Relaxed structures from a DFT study of an adatom of In on free-standing monolayer 1T-ZrS2

They can include metastable forms and reference structures, such as a clean host or a free molecule. Learned potentials proposed many of the starting structures, and made any amorphous part.

A slab (InS72Zr36, charge +2, net moment 1 μB), relaxed in HSE06:
109
Lattice="22.0655 0 0 -11.0328 19.1093 0 0 0 19" pbc="T T F"
S 1.926 1.111 7.249
S 20.15 1.113 7.234
S 11.038 16.894 7.234
S 5.579 1.111 7.426
S 16.488 1.11 7.397
S 0.005 4.233 7.391
S 3.751 4.276 7.426
S 18.32 4.278 7.405
S -1.854 7.429 7.427
S 1.861 7.426 7.433
S -3.693 10.608 7.442
S 0.001 10.613 7.424
S 3.694 10.603 7.442
S 9.205 13.723 7.398
S 12.865 13.726 7.405
S -5.527 13.789 7.427
S -1.841 13.804 7.424
S 1.839 13.801 7.418
S 5.527 13.783 7.413
S -7.365 16.998 7.392
S -3.671 17.008 7.433
S -0.003 17.007 7.441
S 3.668 17.005 7.413
S 7.369 16.995 7.369
S 9.2 1.091 7.491
S 12.857 1.09 7.476
S 7.378 4.26 7.52
S 11.028 4.26 7.533
S 14.682 4.263 7.498
S 5.544 7.422 7.491
S 9.203 7.421 7.534
S 12.857 7.423 7.527
S 16.521 7.427 7.477
S 7.373 10.589 7.478
S 11.032 10.584 7.5
S 14.692 10.594 7.478
Zr 0 0 8.334
Zr 3.772 0.04 8.745
Zr 18.294 0.041 8.719
Zr 1.92 3.246 8.745
Zr 20.145 3.247 8.731
Zr 9.182 15.822 8.718
Zr 12.884 15.821 8.731
Zr 0.001 6.39 8.828
Zr 3.669 12.738 8.845
Zr -5.499 15.915 8.827
Zr 1.833 15.917 8.845
Zr 5.5 15.915 8.805
Zr 11.033 0 8.902
Zr 5.564 3.213 8.941
Zr 16.5 3.213 8.91
Zr -3.692 6.406 8.886
Zr 3.691 6.405 8.903
Zr -5.516 9.555 8.897
Zr -1.835 9.564 8.853
Zr 1.836 9.565 8.856
Zr 5.517 9.554 8.902
Zr -7.33 12.709 8.886
Zr -3.667 12.738 8.853
Zr 0.001 12.74 8.854
Zr 7.331 12.709 8.877
Zr 11.033 12.682 8.912
Zr -1.831 15.917 8.856
Zr -3.639 19.104 8.903
Zr 3.64 19.104 8.876
Zr 9.208 3.192 8.967
Zr 12.857 3.192 8.953
Zr 7.368 6.379 8.968
Zr 11.033 6.37 8.987
Zr 14.697 6.379 8.95
Zr 9.192 9.538 8.955
Zr 12.873 9.538 8.952
S -0.005 2.015 10.112
S -9.291 18.097 10.112
S 9.28 18.098 10.099
S 3.628 2.095 10.247
S 18.432 2.093 10.223
S -1.83 5.26 10.249
S -7.392 14.895 10.249
S 7.39 14.899 10.234
S 11.029 14.917 10.223
S 5.565 18.06 10.234
S 14.729 2.103 10.341
S 1.824 5.262 10.26
S 16.572 5.302 10.344
S -3.66 8.495 10.316
S -0.001 8.474 10.281
S 3.66 8.501 10.324
S -5.506 11.692 10.316
S -1.836 11.679 10.288
S 1.84 11.682 10.286
S 5.507 11.698 10.312
S 9.185 11.704 10.343
S 12.878 11.701 10.345
S -3.694 14.872 10.281
S 0.005 14.862 10.286
S 3.7 14.876 10.267
S -1.84 18.029 10.324
S 1.852 18.03 10.311
S -5.563 18.058 10.26
S 7.343 2.104 10.366
S 11.039 2.1 10.375
S 5.493 5.307 10.366
S 9.189 5.305 10.408
S 12.884 5.302 10.396
S 7.338 8.509 10.377
S 11.034 8.506 10.397
S 14.729 8.504 10.368
In 11.023 19.101 11.766

A slab (InS72Zr36, charge +1), relaxed in HSE06:
109
Lattice="22.0655 0 0 -11.0328 19.1093 0 0 0 19" pbc="T T F"
S 1.865 1.083 7.037
S 16.522 1.083 7.037
S 20.226 1.061 6.979
S 0.032 4.258 7.035
S 18.355 4.258 7.035
S 7.36 16.952 7.038
S 11.026 16.951 7.037
S 5.527 1.078 7.095
S 9.194 1.077 7.107
S 12.86 1.078 7.096
S 3.699 4.259 7.101
S 7.359 4.257 7.132
S 11.029 4.256 7.132
S 14.689 4.258 7.101
S -1.839 7.434 7.068
S 1.859 7.432 7.094
S 5.527 7.43 7.132
S 9.194 7.431 7.148
S 12.861 7.429 7.132
S 16.528 7.433 7.093
S -3.685 10.614 7.084
S 0.006 10.614 7.084
S 3.691 10.608 7.107
S 7.362 10.608 7.133
S 11.026 10.608 7.133
S 14.697 10.608 7.106
S -5.522 13.796 7.085
S -1.839 13.801 7.083
S 1.843 13.797 7.085
S 5.525 13.783 7.096
S 9.194 13.775 7.102
S 12.862 13.782 7.095
S -7.353 16.984 7.07
S -3.677 16.993 7.085
S -0.002 16.993 7.086
S 3.675 16.985 7.071
Zr -1.838 3.212 8.37
Zr -11.01 19.095 8.37
Zr 7.331 19.095 8.37
Zr 1.878 3.208 8.484
Zr 16.512 3.206 8.486
Zr -3.681 6.386 8.496
Zr 0.003 6.387 8.496
Zr -5.517 9.56 8.524
Zr -1.84 9.562 8.505
Zr 1.839 9.561 8.524
Zr -7.35 12.736 8.525
Zr -3.676 12.741 8.514
Zr -0.002 12.74 8.514
Zr 3.672 12.736 8.525
Zr -9.182 15.913 8.498
Zr -5.511 15.921 8.507
Zr -1.84 15.923 8.515
Zr 1.831 15.921 8.508
Zr 5.502 15.913 8.5
Zr 9.193 15.878 8.486
Zr -7.341 19.104 8.498
Zr -3.674 19.107 8.525
Zr -0.006 19.107 8.526
Zr 3.66 19.104 8.5
Zr 5.533 3.184 8.556
Zr 9.194 3.187 8.56
Zr 12.856 3.184 8.557
Zr 3.686 6.384 8.557
Zr 7.359 6.371 8.581
Zr 11.03 6.371 8.58
Zr 14.703 6.383 8.556
Zr 5.518 9.553 8.56
Zr 9.194 9.551 8.582
Zr 12.87 9.553 8.56
Zr 7.346 12.725 8.558
Zr 11.041 12.725 8.558
S -0.037 2.102 9.886
S 3.651 2.115 9.946
S 14.736 2.115 9.947
S 18.424 2.102 9.886
S -1.84 5.266 9.893
S 1.818 5.291 9.945
S 16.57 5.291 9.945
S -3.67 8.481 9.943
S -0.008 8.481 9.943
S -1.839 11.674 9.945
S -7.362 14.875 9.944
S -3.681 14.864 9.946
S 0.002 14.864 9.946
S 3.683 14.875 9.945
S 7.36 14.889 9.947
S 11.027 14.889 9.947
S -5.531 18.047 9.944
S 1.852 18.046 9.946
S -9.232 18.069 9.895
S 5.553 18.069 9.896
S 9.193 18.089 9.887
S 7.35 2.11 9.982
S 11.037 2.111 9.982
S 5.505 5.301 9.994
S 9.194 5.3 10.007
S 12.883 5.301 9.994
S 3.663 8.496 9.982
S 7.348 8.497 10.008
S 11.04 8.496 10.008
S 14.724 8.495 9.981
S -5.512 11.68 9.956
S 1.833 11.68 9.956
S 5.506 11.687 9.983
S 9.194 11.69 9.995
S 12.881 11.687 9.982
S -1.84 18.042 9.956
In 20.233 1.058 12.021

A slab (InS72Zr36, net moment 1 μB), relaxed in HSE06:
109
Lattice="22.0655 0 0 -11.0328 19.1093 0 0 0 19" pbc="T T F"
S 20.219 1.063 7.019
S 1.867 1.081 7.067
S 5.527 1.078 7.134
S 9.193 1.074 7.143
S 12.858 1.076 7.131
S 16.523 1.078 7.062
S 0.028 4.264 7.073
S 3.7 4.261 7.127
S 14.686 4.26 7.13
S 18.359 4.259 7.057
S -1.839 7.436 7.107
S 1.858 7.435 7.135
S 16.53 7.434 7.13
S -3.683 10.617 7.129
S 0.005 10.616 7.128
S 3.688 10.61 7.148
S 14.699 10.61 7.138
S -5.52 13.797 7.127
S -1.839 13.802 7.132
S 1.841 13.797 7.129
S 5.522 13.783 7.135
S 9.192 13.774 7.128
S 12.862 13.783 7.132
S -7.352 16.984 7.111
S -3.676 16.991 7.126
S -0.003 16.991 7.13
S 3.673 16.983 7.105
S 7.353 16.954 7.072
S 11.028 16.953 7.06
S 7.358 4.257 7.167
S 11.028 4.255 7.158
S 5.526 7.43 7.166
S 9.192 7.432 7.181
S 12.861 7.43 7.159
S 7.36 10.609 7.163
S 11.024 10.608 7.165
Zr -1.839 3.21 8.413
Zr -11.011 19.096 8.407
Zr 7.334 19.097 8.417
Zr 14.701 0 8.536
Zr 1.879 3.207 8.514
Zr 16.515 3.205 8.511
Zr -3.682 6.378 8.536
Zr 0.001 6.382 8.538
Zr -9.186 15.916 8.538
Zr 5.508 15.917 8.538
Zr 9.196 15.88 8.513
Zr -7.345 19.105 8.54
Zr 7.358 -0.002 8.569
Zr 11.03 -0.001 8.567
Zr 5.533 3.183 8.594
Zr 9.197 3.187 8.595
Zr 12.861 3.184 8.588
Zr 3.684 6.382 8.595
Zr 7.361 6.37 8.614
Zr 11.034 6.371 8.611
Zr 14.707 6.381 8.587
Zr -5.518 9.557 8.566
Zr -1.842 9.557 8.554
Zr 1.838 9.559 8.569
Zr 5.52 9.553 8.597
Zr 9.198 9.552 8.613
Zr 12.872 9.553 8.593
Zr -7.353 12.737 8.567
Zr -3.679 12.74 8.564
Zr -0.003 12.741 8.564
Zr 3.674 12.738 8.568
Zr 7.349 12.728 8.593
Zr 11.043 12.727 8.591
Zr -5.514 15.922 8.555
Zr -1.84 15.924 8.564
Zr 1.836 15.925 8.553
S -0.033 2.102 9.93
S 18.422 2.105 9.925
S -1.837 5.266 9.936
S -9.229 18.069 9.936
S 5.554 18.068 9.937
S 9.197 18.086 9.929
S 3.654 2.117 9.983
S 7.352 2.113 10.027
S 11.039 2.112 10.019
S 14.739 2.118 9.988
S 1.822 5.287 9.987
S 5.508 5.302 10.031
S 9.196 5.301 10.045
S 12.885 5.301 10.027
S 16.568 5.288 9.985
S -3.671 8.478 9.992
S -0.006 8.48 9.989
S 3.668 8.494 10.026
S 7.351 8.496 10.043
S 11.041 8.496 10.046
S 14.725 8.494 10.019
S -5.512 11.679 10
S -1.839 11.673 9.997
S 1.837 11.679 10.002
S 5.511 11.687 10.024
S 9.196 11.69 10.03
S 12.88 11.687 10.024
S -7.364 14.875 9.994
S -3.681 14.864 9.995
S 0.005 14.865 9.998
S 3.687 14.874 9.988
S 7.367 14.889 9.989
S 11.027 14.887 9.983
S -5.531 18.049 9.993
S -1.837 18.044 10.002
S 1.855 18.05 9.99
In 20.249 1.058 11.981

A slab (InS72Zr36, net moment 1 μB), relaxed in HSE06:
109
Lattice="22.0655 0 0 -11.0328 19.1093 0 0 0 19" pbc="T T F"
S 1.893 1.09 7.006
S 20.184 1.087 6.993
S 11.036 16.923 7.009
S 5.544 1.076 7.105
S 9.198 1.069 7.148
S 12.867 1.069 7.143
S 16.523 1.081 7.107
S 0.006 4.248 7.094
S 3.708 4.255 7.111
S 18.358 4.26 7.11
S -1.845 7.434 7.128
S 1.849 7.432 7.123
S 5.528 7.43 7.143
S 16.541 7.433 7.146
S -3.682 10.614 7.145
S 0.001 10.616 7.138
S 3.684 10.612 7.14
S 7.363 10.607 7.145
S -5.517 13.791 7.133
S -1.838 13.8 7.139
S 1.84 13.799 7.137
S 5.521 13.791 7.122
S 9.202 13.771 7.111
S 12.874 13.77 7.107
S -7.344 16.979 7.097
S -3.67 16.99 7.132
S 0 16.99 7.142
S 3.672 16.99 7.126
S 7.357 16.979 7.093
S 7.367 4.249 7.153
S 11.032 4.25 7.16
S 14.701 4.252 7.152
S 9.199 7.429 7.155
S 12.869 7.431 7.161
S 11.037 10.605 7.155
S 14.707 10.609 7.152
Zr -11.03 19.107 8.255
Zr 3.707 0.012 8.492
Zr 18.357 0.011 8.479
Zr 1.868 3.204 8.498
Zr 20.201 3.206 8.481
Zr 0.005 6.376 8.543
Zr -5.514 15.923 8.545
Zr 5.514 15.917 8.541
Zr 9.192 15.889 8.499
Zr 12.876 15.892 8.495
Zr 7.361 0.002 8.572
Zr 11.03 0.001 8.579
Zr 5.529 3.193 8.577
Zr 9.194 3.19 8.592
Zr 12.864 3.19 8.591
Zr 16.533 3.194 8.576
Zr -3.681 6.383 8.569
Zr 3.687 6.377 8.571
Zr 7.356 6.373 8.592
Zr 11.028 6.374 8.601
Zr 14.703 6.375 8.593
Zr -5.519 9.557 8.583
Zr -1.836 9.558 8.569
Zr 1.844 9.553 8.569
Zr 5.521 9.553 8.58
Zr 9.192 9.553 8.593
Zr 12.868 9.554 8.594
Zr -3.677 12.74 8.572
Zr 0.003 12.738 8.574
Zr 3.682 12.736 8.568
Zr 7.354 12.729 8.571
Zr 11.032 12.726 8.578
Zr 14.711 12.734 8.575
Zr -1.839 15.923 8.57
Zr 1.838 15.92 8.565
Zr 3.665 19.106 8.566
S -0.005 2.054 9.891
S -9.259 18.086 9.902
S 9.252 18.087 9.892
S 3.648 2.107 9.962
S 7.346 2.119 10.017
S 11.033 2.118 10.022
S 14.719 2.117 10.01
S 18.415 2.107 9.951
S -1.832 5.274 9.971
S 1.829 5.28 9.974
S 5.505 5.304 10.021
S 9.189 5.307 10.031
S 12.874 5.306 10.032
S 16.559 5.303 10.012
S -3.671 8.488 10.009
S 0 8.479 9.994
S 3.672 8.49 10.009
S 7.348 8.497 10.024
S 11.031 8.498 10.032
S 14.715 8.496 10.025
S -5.518 11.684 10.016
S -1.839 11.676 10.007
S 1.842 11.677 10.007
S 5.516 11.685 10.01
S 9.192 11.69 10.023
S 12.87 11.689 10.021
S -7.378 14.887 9.978
S -3.689 14.871 9.998
S 0.002 14.865 10.004
S 3.689 14.871 9.992
S 7.373 14.886 9.974
S 11.031 14.898 9.964
S -1.845 18.047 10.013
S 1.846 18.045 10.006
S -5.549 18.057 9.976
S 5.549 18.059 9.969
In -0.001 0 12.007

A slab (InS72Zr36, charge -1, net moment 2 μB), relaxed in r2SCAN+rVV10:
109
Lattice="22.0701 0 0 -11.035 19.1132 0 0 0 19" pbc="T T F"
S 1.892 1.092 7.039
S 20.175 1.095 7.041
S 11.035 16.924 7.041
S -0.003 4.256 7.144
S -7.35 16.983 7.145
S 7.346 16.983 7.144
S 5.546 1.083 7.163
S 9.2 1.075 7.215
S 12.865 1.075 7.215
S 16.52 1.085 7.162
S 3.711 4.261 7.163
S 7.369 4.255 7.229
S 11.032 4.254 7.242
S 14.697 4.256 7.232
S 18.355 4.263 7.166
S -1.853 7.436 7.185
S 1.848 7.435 7.183
S 5.531 7.43 7.214
S 9.2 7.427 7.242
S 12.867 7.428 7.243
S 16.534 7.432 7.219
S -3.689 10.612 7.209
S -0.003 10.617 7.196
S 3.684 10.612 7.205
S 7.364 10.603 7.214
S 11.034 10.6 7.231
S 14.704 10.603 7.219
S -5.522 13.791 7.184
S -1.842 13.803 7.196
S 1.837 13.803 7.194
S 5.517 13.791 7.182
S 9.199 13.764 7.162
S 12.869 13.764 7.165
S -3.672 16.996 7.184
S -0.003 16.998 7.205
S 3.667 16.997 7.182
Zr 11.031 19.111 8.291
Zr 3.704 0.013 8.548
Zr 18.358 0.013 8.546
Zr 1.863 3.202 8.547
Zr 20.202 3.203 8.549
Zr 9.189 15.892 8.546
Zr 12.875 15.894 8.549
Zr 7.36 0 8.643
Zr 14.703 0 8.643
Zr -0.001 6.372 8.607
Zr 3.68 6.374 8.643
Zr 18.385 6.376 8.644
Zr -1.841 9.555 8.639
Zr 1.838 9.554 8.637
Zr -3.681 12.742 8.638
Zr -0.001 12.741 8.64
Zr 3.678 12.74 8.636
Zr 7.351 12.733 8.642
Zr 14.715 12.734 8.644
Zr -5.517 15.927 8.608
Zr -1.842 15.928 8.638
Zr 1.837 15.928 8.637
Zr 5.512 15.925 8.605
Zr 11.032 0.002 8.658
Zr 5.525 3.19 8.651
Zr 9.195 3.185 8.681
Zr 12.869 3.185 8.68
Zr 16.539 3.19 8.653
Zr 7.356 6.37 8.681
Zr 11.031 6.369 8.7
Zr 14.707 6.369 8.684
Zr 5.517 9.553 8.658
Zr 9.193 9.552 8.68
Zr 12.87 9.552 8.683
Zr 16.548 9.554 8.663
Zr 11.033 12.728 8.653
S -0.002 2.045 9.956
S 3.639 2.101 10.03
S 18.426 2.099 10.03
S -1.828 5.27 10.049
S 1.823 5.27 10.049
S -7.385 14.894 10.049
S 7.379 14.894 10.046
S 11.031 14.907 10.03
S -9.265 18.087 9.956
S -5.56 18.057 10.049
S 5.553 18.056 10.047
S 9.258 18.087 9.956
S 7.337 2.111 10.107
S 11.032 2.11 10.117
S 14.726 2.111 10.107
S 5.497 5.299 10.106
S 9.185 5.303 10.136
S 12.878 5.302 10.136
S 16.567 5.298 10.109
S -3.671 8.488 10.096
S -0.002 8.477 10.069
S 3.666 8.489 10.093
S 7.343 8.499 10.117
S 11.031 8.502 10.135
S 14.72 8.499 10.12
S -5.519 11.69 10.095
S -1.842 11.679 10.085
S 1.838 11.678 10.083
S 5.514 11.69 10.094
S 9.191 11.698 10.106
S 12.872 11.698 10.108
S -3.695 14.873 10.07
S -0.002 14.866 10.083
S 3.689 14.872 10.067
S -1.851 18.044 10.094
S 1.845 18.043 10.094
In 11.024 19.106 11.961

A slab (InS72Zr36, charge -1), relaxed in r2SCAN+rVV10:
109
Lattice="22.0701 0 0 -11.035 19.1132 0 0 0 19" pbc="T T F"
S 1.894 1.09 7.04
S 20.173 1.092 7.046
S 11.035 16.922 7.042
S -7.344 16.979 7.137
S 5.553 1.079 7.16
S 9.208 1.073 7.226
S 12.868 1.074 7.233
S 16.517 1.086 7.185
S -0.001 4.255 7.152
S 3.714 4.26 7.166
S 7.376 4.253 7.235
S 18.351 4.262 7.184
S -1.852 7.434 7.201
S 1.85 7.434 7.192
S 5.535 7.429 7.222
S 9.205 7.425 7.25
S 16.536 7.428 7.233
S -3.686 10.608 7.22
S 0 10.614 7.209
S 3.687 10.61 7.216
S 7.366 10.601 7.223
S 11.038 10.595 7.237
S 14.706 10.598 7.227
S -5.517 13.786 7.187
S -1.837 13.8 7.204
S 1.84 13.801 7.209
S 5.519 13.789 7.193
S 9.201 13.761 7.17
S 12.873 13.759 7.162
S -3.665 16.993 7.187
S 0.002 16.997 7.219
S 3.668 16.996 7.201
S 7.348 16.982 7.153
S 11.038 4.251 7.258
S 14.699 4.253 7.253
S 12.87 7.425 7.258
Zr 22.065 0 8.289
Zr 3.707 0.01 8.541
Zr 1.868 3.204 8.55
Zr 12.877 15.893 8.543
Zr 7.362 -0.001 8.645
Zr 18.354 0.011 8.554
Zr 20.2 3.208 8.554
Zr 0.002 6.374 8.619
Zr 3.684 6.376 8.65
Zr -3.68 12.74 8.646
Zr 14.715 12.734 8.645
Zr -5.516 15.924 8.604
Zr -1.841 15.925 8.646
Zr 5.513 15.92 8.618
Zr 9.191 15.89 8.552
Zr 11.031 -0.001 8.674
Zr 5.527 3.19 8.652
Zr 9.194 3.187 8.692
Zr 12.866 3.187 8.702
Zr 16.536 3.193 8.677
Zr -3.684 6.382 8.662
Zr 7.357 6.371 8.688
Zr 11.03 6.371 8.714
Zr 14.705 6.373 8.702
Zr -1.838 9.557 8.652
Zr 1.842 9.554 8.651
Zr 5.519 9.553 8.669
Zr 9.193 9.552 8.69
Zr 12.87 9.553 8.694
Zr 16.548 9.556 8.675
Zr 0 12.739 8.654
Zr 3.679 12.738 8.652
Zr 7.352 12.73 8.652
Zr 11.034 12.727 8.654
Zr 1.837 15.922 8.653
Zr 3.663 19.109 8.663
S -0.002 2.046 9.956
S 3.638 2.099 10.028
S 18.428 2.1 10.042
S -7.387 14.897 10.046
S 11.034 14.909 10.03
S -9.263 18.088 9.951
S -5.562 18.058 10.044
S 9.26 18.088 9.957
S 7.333 2.111 10.111
S 11.028 2.111 10.133
S 14.725 2.111 10.126
S -1.828 5.268 10.062
S 1.825 5.268 10.053
S 5.496 5.297 10.113
S 9.182 5.304 10.146
S 16.567 5.301 10.126
S -3.671 8.49 10.111
S -0.002 8.476 10.083
S 3.667 8.487 10.105
S 7.343 8.499 10.127
S 11.03 8.504 10.148
S 14.718 8.503 10.134
S -5.522 11.693 10.104
S -1.845 11.68 10.097
S 1.838 11.678 10.1
S 5.515 11.689 10.106
S 9.193 11.7 10.115
S 12.871 11.702 10.112
S -3.699 14.875 10.074
S -0.005 14.866 10.097
S 3.691 14.873 10.084
S 7.381 14.895 10.055
S -1.856 18.045 10.104
S 1.844 18.043 10.111
S 5.556 18.058 10.062
S 12.876 5.306 10.155
In 22.066 -0.001 11.96

A slab (InS72Zr36, charge -2, net moment 1 μB), relaxed in r2SCAN+rVV10:
109
Lattice="22.0701 0 0 -11.035 19.1132 0 0 0 19" pbc="T T F"
S 1.887 1.088 7.058
S 20.175 1.089 7.061
S 11.031 16.927 7.059
S 5.544 1.079 7.175
S 9.199 1.071 7.225
S 12.864 1.071 7.227
S 16.518 1.08 7.179
S -0.004 4.253 7.16
S 3.707 4.26 7.177
S 7.366 4.252 7.234
S 11.031 4.25 7.248
S 14.696 4.252 7.237
S 18.354 4.26 7.181
S -1.853 7.434 7.204
S 1.845 7.434 7.202
S 5.527 7.43 7.226
S 9.198 7.427 7.247
S 12.865 7.427 7.248
S 16.535 7.429 7.227
S -3.688 10.611 7.221
S -0.004 10.616 7.217
S 3.681 10.611 7.221
S 7.36 10.603 7.227
S 11.031 10.6 7.234
S 14.702 10.603 7.227
S -5.523 13.79 7.199
S -1.842 13.8 7.214
S 1.835 13.8 7.216
S 5.515 13.79 7.201
S 9.195 13.764 7.177
S 12.868 13.764 7.175
S -7.352 16.981 7.154
S -3.673 16.993 7.199
S -0.003 16.994 7.22
S 3.666 16.993 7.203
S 7.345 16.982 7.159
Zr 11.031 19.111 8.324
Zr 3.703 0.012 8.565
Zr 18.357 0.013 8.569
Zr 1.864 3.201 8.57
Zr 20.198 3.202 8.57
Zr -0.004 6.367 8.63
Zr -5.523 15.926 8.624
Zr 5.515 15.925 8.629
Zr 9.191 15.892 8.568
Zr 12.871 15.891 8.566
Zr 11.03 -0.001 8.674
Zr 5.523 3.189 8.664
Zr 9.193 3.185 8.69
Zr 12.867 3.185 8.691
Zr 16.538 3.188 8.668
Zr 3.679 6.373 8.659
Zr 7.355 6.369 8.69
Zr 11.03 6.369 8.704
Zr 14.706 6.369 8.692
Zr 18.384 6.375 8.662
Zr -1.843 9.553 8.661
Zr 1.836 9.552 8.661
Zr 5.516 9.552 8.675
Zr 9.192 9.552 8.69
Zr 12.868 9.552 8.69
Zr 16.546 9.553 8.675
Zr -3.684 12.74 8.658
Zr -0.004 12.739 8.666
Zr 3.676 12.739 8.661
Zr 7.35 12.733 8.659
Zr 11.03 12.728 8.664
Zr 14.712 12.733 8.657
Zr -1.845 15.925 8.658
Zr 1.837 15.925 8.659
Zr -3.676 19.111 8.656
Zr 3.667 19.111 8.66
S -0.004 2.05 9.984
S -9.261 18.084 9.982
S 9.252 18.084 9.983
S 3.641 2.101 10.055
S 7.338 2.112 10.12
S 11.03 2.112 10.134
S 14.722 2.112 10.123
S 18.421 2.101 10.057
S -1.834 5.271 10.074
S 1.825 5.271 10.072
S 5.499 5.299 10.122
S 9.185 5.303 10.146
S 12.875 5.303 10.147
S 16.562 5.299 10.124
S -3.676 8.487 10.115
S -0.004 8.475 10.098
S 3.667 8.486 10.116
S 7.345 8.496 10.135
S 11.031 8.499 10.145
S 14.716 8.497 10.134
S -5.524 11.687 10.115
S -1.846 11.677 10.109
S 1.837 11.677 10.11
S 5.515 11.687 10.116
S 9.191 11.694 10.123
S 12.87 11.694 10.121
S -7.386 14.89 10.067
S -3.698 14.872 10.094
S -0.005 14.866 10.108
S 3.689 14.872 10.097
S 7.378 14.889 10.07
S 11.031 14.903 10.055
S -1.853 18.045 10.114
S 1.843 18.045 10.115
S -5.558 18.058 10.067
S 5.549 18.058 10.072
In -11.035 19.111 11.942

A slab (InS72Zr36, charge -2, net moment 1 μB), relaxed in r2SCAN+rVV10:
109
Lattice="22.0701 0 0 -11.035 19.1132 0 0 0 19" pbc="T T F"
S 1.87 1.075 7.129
S 16.523 1.076 7.136
S 20.23 1.059 7.084
S 0.029 4.263 7.129
S 18.362 4.264 7.13
S 7.357 16.956 7.132
S 11.036 16.955 7.126
S 5.533 1.072 7.199
S 9.198 1.071 7.219
S 12.863 1.074 7.208
S 3.703 4.259 7.186
S 7.364 4.255 7.228
S 11.033 4.254 7.231
S 14.69 4.26 7.197
S -1.84 7.44 7.18
S 1.857 7.437 7.196
S 5.53 7.431 7.225
S 9.198 7.432 7.243
S 12.865 7.431 7.231
S 16.534 7.437 7.203
S -3.683 10.62 7.205
S 0.004 10.62 7.203
S 3.688 10.615 7.212
S 7.364 10.61 7.224
S 11.031 10.609 7.228
S 14.705 10.612 7.213
S -5.518 13.799 7.204
S -1.838 13.804 7.211
S 1.841 13.801 7.207
S 5.523 13.787 7.2
S 9.198 13.776 7.19
S 12.871 13.786 7.198
S -7.349 16.984 7.178
S -3.674 16.992 7.205
S -0.001 16.993 7.21
S 3.673 16.986 7.183
Zr -1.84 3.211 8.487
Zr -11.009 19.097 8.49
Zr 7.334 19.098 8.493
Zr 1.879 3.205 8.587
Zr 16.514 3.209 8.595
Zr -3.68 6.38 8.623
Zr 0.002 6.377 8.619
Zr -1.838 9.557 8.643
Zr -9.191 15.921 8.62
Zr -5.518 15.926 8.644
Zr 1.842 15.928 8.648
Zr 5.517 15.92 8.623
Zr 9.199 15.881 8.59
Zr -7.347 19.11 8.619
Zr 3.673 19.111 8.628
Zr 5.53 3.184 8.667
Zr 9.196 3.187 8.678
Zr 12.863 3.183 8.676
Zr 3.682 6.381 8.664
Zr 7.359 6.372 8.687
Zr 11.034 6.372 8.691
Zr 14.708 6.382 8.673
Zr -5.519 9.559 8.655
Zr 1.841 9.558 8.65
Zr 5.52 9.555 8.67
Zr 9.197 9.555 8.688
Zr 12.873 9.557 8.677
Zr -7.356 12.741 8.654
Zr -3.679 12.741 8.657
Zr 0.001 12.743 8.657
Zr 3.678 12.741 8.654
Zr 7.351 12.731 8.667
Zr 11.043 12.733 8.667
Zr -1.839 15.927 8.658
Zr -3.676 19.111 8.656
Zr -0.001 19.111 8.659
S -0.029 2.105 10.02
S 18.424 2.106 10.022
S -1.837 5.262 10.033
S -9.234 18.073 10.034
S 5.56 18.072 10.039
S 9.198 18.084 10.021
S 3.652 2.119 10.075
S 7.349 2.115 10.119
S 11.04 2.114 10.122
S 14.742 2.12 10.086
S 1.824 5.287 10.074
S 5.506 5.303 10.118
S 9.194 5.303 10.135
S 12.885 5.304 10.126
S 16.57 5.288 10.081
S -3.672 8.478 10.092
S -0.004 8.477 10.087
S 3.669 8.493 10.114
S 7.35 8.497 10.132
S 11.04 8.499 10.138
S 14.724 8.495 10.12
S -5.516 11.681 10.104
S -1.839 11.673 10.1
S 1.84 11.679 10.102
S 5.514 11.687 10.114
S 9.197 11.692 10.121
S 12.879 11.69 10.118
S -7.369 14.878 10.092
S -3.684 14.867 10.1
S 0.005 14.867 10.103
S 3.692 14.876 10.092
S 7.37 14.889 10.081
S 11.026 14.889 10.079
S -1.84 18.049 10.107
S -5.536 18.054 10.09
S 1.857 18.053 10.096
In 20.233 1.061 11.916
